DFT results

clean strained Ge(001)-(2×1), ε∥ = +1.5%, reaction AsH3(g) → AsH2* + H* (dissociative adsorption) at the two atoms of one dimer (bare Ge and bare Ge), surface supercell of 2.64 nm² by r2SCAN+rVV10 -> d(As–Ge) at the TS (bond formed) 2.48 Å, d(H–Ge) at the TS (bond formed) 2.01 Å, transition-state interatomic distance of the As–H bond broken in the reaction 1.70 Å, lower bound on the magnitude of the imaginary frequency at the transition state 841 cm^-1